* hexafluorobutadiene adsorbed on aminated monoclinic HfO2(001), with 3.8 bridging NH2 and 3.8 bridging OH per nm², coverage 0.95 per nm², intact: ωB97M-V//r2SCAN+rVV10 (remark: not checked against measurements; the surface is metastable, as it has a lower form; at best metastable, as a reacted form is lower in r2SCAN+rVV10) E_slab+ads − E_slab − E_ads,free -0.64 eV
* 4H-SiC, substitutional Cl on the C site adjacent to antisite C on the Si sublattice, C_h–Si_k site pair, total magnetization 0 μ_B (q = +1) and 1 μ_B (q = 0): r²SCAN (remark: depends on the cell's size; such barriers missed their lab check, and real ones can be far lower) classical activation energy for hole capture at charge 0, from the CC diagram 2.23 eV